When the reaction SiCl(CH3)2* → Si(CH3)2* + Cl* on Ir(111) is calculated with optB88-vdW//rev-vdW-DF2 (remark: not checked against measurements), the reaction energy (each species adsorbed separately) is -0.03 eV.
When gaseous Si(iBu)F2 (name: difluoro(isobutyl)silicon) is calculated with ωB97M-V//ωB97X-D3(BJ), the Si 3p share of the orbital emptied by vertical ionization is 41 %, the Si 3s share of the orbital emptied by vertical ionization is 21 %, the C 2p share of the orbital emptied by vertical ionization is 13 %, the F 2p share of the orbital emptied by vertical ionization is 11 %, the H 1s share of the orbital emptied by vertical ionization is 5 % and the share of the orbital emptied by vertical ionization that lies outside the free atoms' occupied shells is 6 %.
We ran r2SCAN-D4//ωB97X-D3(BJ) on the formation of MoH(O)(BH₂O)Br₂ from MoO₂Br₂ and BH₃ via gas-phase addition (remark: not checked against measurements) and found that its transition-state enthalpy at 298 K (relative to the separated reactants, singlet path, step 2 of 2) is -59.0 kJ/mol.
We ran PBEsol + Landauer transport on the fcc Cu Σ9 (221)[1-10] symmetrical tilt grain boundary containing Sc (occupying Cu lattice sites, 2.61 solutes per nm²) (remark: the same calculation in r2SCAN missed its lab check on pure metals' clean boundaries; the solute changed the boundary's structure; may not be converged) and found that its specific resistance added to the clean boundary's is 0.124 fΩ m², its specific resistance is 0.370 fΩ m², its mean electron reflection probability is 29.7 % and its Landauer conductance per area is 0.8018 ×10¹⁵ S/m².
When ZrO₂:Si (Pca2₁, Si on 6.25% of cation sites) (in-plane cell vectors of the polar phase's (111) plane scaled by +1% biaxial strain, own orientation of lowest energy, one special quasi-random Zr₃₀Si₂O₆₄ cell) is calculated with DFT-PBEsol (remark: not checked against measurements; the polar phase is strongly distorted; the best-oriented polar phase is strongly distorted), the energy relative to the polar Pca21 film is 0.0 meV per formula unit.
We ran DFT-PBEsol on wurtzite Al0.67Sc0.33N with B on 16.7% of the cation sites (stress-free, one quasi-random Al24Sc16B8N48 cell) and found that its static permittivity perpendicular to c (at fixed strain) is 11.74 and its static permittivity along c (at fixed strain) is 18.04.
When the second transition state in the aqueous cleavage of the Si-Si bond of Si(OH)3-SiH3 (a cluster model of silicon) by two HF (3 further explicit waters, etchant at 1 mol/L, its parts already together, associative path; at this point: Si-Si breaks and H transfer) is calculated with B3LYP-D4/C-PCM, the Si-Si distance (bond to the leaving group) is 3.536 Å and the magnitude of the imaginary frequency is 76 cm-1.
We ran r2SCAN-D4//PBE0-D3(BJ) on the gas-phase reaction HfBr(OMe)3 → Hf(OMe)3 + Br (remark: not checked against measurements) and found that its bond dissociation enthalpy at 298 K is 450.3 kJ/mol.